Simulation summary

Compound  Space group  Functional  Volume [Å³ per atom]
Hf₂PdAg₃  P4mm, #99  optPBE-vdW  18.4
AgSi₂P₃  Cm, #8  DFT (PBEsol)  19.1
MgRh₂Si  Fm3̄m, #225  DFT (r2SCAN)  13.2
AuInSn  F4̄3m, #216  DFT (LDA)  23.5
Mo₂PtC  P3̄m1, #164  DFT (r2SCAN)  12.9
Ta₂Mn₃Au  P6₃/mmc, #194  hybrid DFT (HSE06)  14.0
CaTlTeI  R3m, #160  DFT (LDA)  34.3
TiCoGe  Cmc2₁, #36  PET-OMat-S (machine-learned potential)  14.1
Ba₃Lu₂O₆  I4/mmm, #139  DFT (PBEsol)  17.6
HfTiCoIn  P4mm, #99  PET-OMat-S (machine-learned potential)  17.5
BaCaMgMoO₆  F4̄3m, #216  WC  12.4
ordered CsMg₀.₅Cd₀.₅Sb₀.₂₅As₀.₇₅  Fmm2, #42  DFT (PBEsol)  31.6